Simulation summary

1. bare Cu(111) slab, reaction SiMe3(NHSiMe3) → SiMe3* + NHSiMe3* (SiMe3(NHSiMe3) = hexamethyldisilazane), 0.88 nm² surface unit cell, gas-phase pressure of 10 Pa: transition-state theory on optB88-vdW//r²SCAN+rVV10 (remark: r2SCAN+rVV10 missed its lab check on sticking probabilities; crowded by its periodic images; the product can fall back, so it assumes a further step that takes 1 s; with estimated vibrations) log10 of the net rate per site in s⁻¹ at 150 °C, ignoring competing reactions -13.6, log10 of the net rate per site in s⁻¹ at 250 °C, ignoring competing reactions -11.6, log10 of the net rate per site in s⁻¹ at 350 °C, ignoring competing reactions -11.6, log10 of the net rate per site in s⁻¹ at 450 °C, ignoring competing reactions -12.0